Ru_1 on W(100) was studied in r2SCAN+rVV10 (remark: the slab's magnetism may be an artefact), where its shortest distance to an W atom at the most stable adsorption site equals 2.50 angstrom, its adatom height at the lowest-energy site, relative to the outermost atom of the clean surface equals 1.29 angstrom, its net atomic charge from Bader analysis at the most stable site equals -0.86 e and its Hirshfeld spin moment (absolute value) of the adsorbed atom at its global-minimum adsorption site equals 0.02 μB.